According to HSE06 hybrid DFT, a neutral Ba vacancy (next to 1 Ge and 3 Si) in Ba4SiGe (R-3m) (24-atom cell) has a largest spin moment on one atom of 0.264 μB.
At the optB88-vdW level, HfTiNbTe6 (Cm) shows a density of states within about 0.4 eV of the Fermi level of 0.556 states/eV per atom and an energy of mixing from Hf2NbTe6 and Ti2NbTe6 in the C2/m structure of 2.839 meV/atom.
According to HSE06 hybrid DFT, the Pd4Ag3Ga (100) surface (I4/mmm) (6.2 Å thick) (remark: doubtful: it includes the strain energy of another functional's geometry) has a surface energy of 1.08 J/m².
According to MS0, a N_O center (site 3 of 4) in lithium chromate (R-3) (site fraction 1/24) has a net spin moment of the cell of 1 μB and a largest spin moment on one atom of 0.514 μB.